Computed values

4H-SiC (P6$_3$mc), Si-site Mg adjacent to Si-site vanadium, 4H polytype, charge -2, spin 1/2, on the quasi-cubic site of Si and the quasi-cubic site of Si, about C1 symmetry, nucleus: Si with 4 C at 1.81 to 1.90 Å, 3.1 Å from the atom with the most spin
functional: PBEsol on HSE06 geometries
remark: the isotropic part lacks core polarization
Si-29 contact hyperfine constant: -35.0 MHz
axial component b of the ²⁹Si hyperfine tensor (A∥ = a + 2b): -1.84 MHz